Calculated properties

Calculations on AlF3·3H2O [Pc] with r2SCAN+rVV10 yield a formation energy of -1.96 eV per atom. Experimentally, AlF3(H2O)3 (phase not stated) has a formation enthalpy of -2296 kJ/mol (298 K).